Task: estimate the DFT-HSE06 result for monoclinic SnBa2Te3 (space group C2/c).
Answer: theoretical minimum direct band gap 2.345 eV